Computed values

Crystal, Space group, Case, Theory, Remark, Density of states within about 0.4 eV of the Fermi energy [states/eV per atom]
Sc4Rh2CoPd, R-3m, "neutral B interstitial, 32-atom cell", DFT-HSE06, "doubtful: a missing or small moment may come from starting with too little spin, or none", 0.462